Formula; Symmetry; Theory; Result
LiS4SbTl2; I-4, tetragonal; r²SCAN+rVV10 shifted to the HSE06 gap; "refractive index n (λ → ∞) 2.50; high-frequency dielectric constant ε_∞ 6.23; 589 nm refractive index 2.71; optical birefringence (λ → ∞) 0.146; birefringence at a wavelength of 589 nm 0.196; photon energy at which the direct absorption coefficient reaches 1 μm⁻¹ 2.77 eV"
La4PdSn3; Pmm2, orthorhombic; r2SCAN meta-GGA; "ρλ along the worst axis 105 ×10⁻¹⁶ Ω m²; spin polarization P of the electric current 8 %"
O10PuU4; R-3m, rhombohedral; r²SCAN+U; "N_6d(E_F) of U in states/(eV·U atom) 0.007; N_5f(E_F) of U in states/(eV·U atom) 0.29; N_6d(E_F) of Pu in states/(eV·Pu atom) 0.015; N_5f(E_F) of Pu in states/(eV·Pu atom) 1.17; N_2p(E_F) of O in states/(eV·O atom) 0.027"
Sr2MgIr2; Immm; r2SCAN meta-GGA; "volume-normalised absorption cross-section of a small spherical particle in water over 400–700 nm 18 μm²/μm³; volume-normalised absorption cross-section of a small spherical particle in water over 700–1350 nm 6.6 μm²/μm³"
ordered Rb0.5K0.5S; P-62m, hexagonal; r²SCAN+rVV10; "distance to the convex hull 0.0 meV/atom; cohesive energy per atom 3.09 eV per atom; density 2.46 g/cm^3"
Au3Ga3Y; P21/m, monoclinic; r2SCAN meta-GGA; ρλ along the worst axis 32.3 ×10⁻¹⁶ Ω m²
scheelite-type sodium cerium double molybdate; I-4, tetragonal; r²SCAN+U; E_f -2.53 eV per atom
Er2Mo2C3; C2/m; r2SCAN meta-GGA; "volume-normalised absorption cross-section of a small spherical particle in water over 400–700 nm 19 μm²/μm³; volume-normalised absorption cross-section of a small spherical particle in water over 700–1350 nm 5.9 μm²/μm³"
N4Sr4Ti; P-1, triclinic; r2SCAN meta-GGA; E_f -1.15 eV per atom
LaPt3Sb; I4mm, tetragonal; r2SCAN meta-GGA; average imaginary part of the interband relative permittivity (800–2500 nm) 34
I4LiY; C2/m, monoclinic; r²SCAN+rVV10 shifted to the HSE06 gap; "refractive index n (λ → ∞) 2.07; high-frequency dielectric constant ε_∞ 4.28; 589 nm refractive index 2.15; optical birefringence (λ → ∞) 0.071; birefringence at a wavelength of 589 nm 0.090; Abbe number 17"
titanium(III) orthophosphate; Pnma, orthorhombic; r²SCAN+U; "electron effective mass along the a axis 2.0 m_0; m_e* along c 15 m_0; effective electron mass in the b direction 16 m_0"
AgLiPo; F-43m, cubic; HSE06 hybrid DFT; "computed smallest valence-to-conduction band separation at the same k-point 0.46 eV; computed E_g (with SOC) 0.00 eV"
BiO5SiY; Pbca, orthorhombic; r2SCAN meta-GGA; "elastic stiffness constant C11 198 GPa; elastic stiffness constant C12 75.5 GPa; elastic stiffness constant C13 79.4 GPa; elastic stiffness constant C22 187 GPa; elastic stiffness constant C23 96.6 GPa; elastic stiffness constant C33 181 GPa"
Au6S5Tl4; P31m, trigonal; r²SCAN+rVV10; average volume per atom 25.6 Å^3/atom
Ge3RhY; P2/m, monoclinic; r2SCAN meta-GGA; ρλ along the worst axis 27.9 ×10⁻¹⁶ Ω m²
CaLa2NZn; P4/mmm, tetragonal; r²SCAN+rVV10; "La 5d orbital occupancy per atom 2.2; occupied La 5d band center relative to the Fermi level -1.48 eV; La 4f orbital occupancy per atom 0.2; occupied La 4f band center relative to the Fermi level -1.73 eV; Zn 3d orbital occupancy per atom 10; occupied Zn 3d band center relative to the Fermi level -6.59 eV"
NiPd5S; P4/mmm; r2SCAN meta-GGA; magnetic moment 0.00 μ_B/atom
Cu2F8GdTl; I422, tetragonal; r²SCAN+U; "mean net atomic charge of Tl from Bader analysis 0.91 e; mean net atomic charge of Gd from Bader analysis 2.38 e; mean net atomic charge of Cu from Bader analysis 1.41 e; mean net atomic charge of F from Bader analysis -0.76 e"
LaN3Rh; Cmmm, orthorhombic; r2SCAN meta-GGA; average imaginary part of the interband relative permittivity (800–2500 nm) 22
Rb3Zn2PdF9; P-3m1; r2SCAN meta-GGA; "conduction-band density-of-states effective mass 3.5 m_0; conduction-band effective DOS at 300 K 1.7e+20 per cm³; CB1–CB2 separation within the CBM spin channel 0.13 eV; hole effective mass 3.2 m_0; hole density-of-states effective mass 7.8 m_0; effective density of states in the valence band at 300 K 5.4e+20 per cm³"
CaCu4La; Immm, orthorhombic; r2SCAN meta-GGA; "imaginary part of the interband dielectric function at 0.5 eV 85; imaginary part of the interband dielectric function at 0.75 eV 47; imaginary part of the interband dielectric function at 1 eV 31; imaginary part of the interband dielectric function at 1.25 eV 25; imaginary part of the interband dielectric function at 1.5 eV 19; imaginary part of the interband dielectric function at 2 eV 9.1"
Ba4Mn2O7; Cmce, orthorhombic; r²SCAN+U; magnetic moment 0.00 μ_B/atom
La2Rh4Sb3As; P-4m2; r2SCAN meta-GGA; "magnitude of e²qQ/h at the As site 65.8 MHz; maximum arsenic nuclear quadrupole resonance (NQR) frequency 32.9 MHz"
Ac3Cu2RhO9; C2/m; HSE06 hybrid DFT; computed bandgap 1.10 eV
CaCl6NaY; P-31c, trigonal; r²SCAN+rVV10 shifted to the HSE06 gap; "photon energy at which the direct absorption coefficient reaches 1 μm⁻¹ 6.54 eV; computed blueshift of the absorption onset from the bandgap 0.26 eV; photon energy at which the direct absorption coefficient reaches 10 μm⁻¹ 6.68 eV; direct absorption coefficient at 589 nm 0.00 per μm; maximum theoretical PV efficiency for a 0.5-micrometer-thick absorber (direct absorption only) 0.0 %"
Cd3La2Sn3; Pmmm, orthorhombic; r2SCAN meta-GGA; "imaginary part of the interband dielectric function at 3 eV 8.8; imaginary part of the interband dielectric function at 5 eV 7.5"
Zr2PdCu; P4/mmm; r2SCAN meta-GGA; "ε_1 at 633 nm -7.5; imaginary dielectric function ε_2(633 nm) 14"
Ag8Sr3Zn3; C2/m, monoclinic; r2SCAN meta-GGA; average volume per atom 21.8 Å^3/atom
Np3O8Pu; Pm-3m, cubic; HSE06 hybrid DFT; computed smallest valence-to-conduction band separation at the same k-point 2.19 eV
CSbSc3; Pm-3m, cubic; r2SCAN meta-GGA; average volume per atom 18.4 Å^3/atom
BrHg2In; Cmcm, orthorhombic; r²SCAN+rVV10; N(E_F) with SOC 0.11 per eV per atom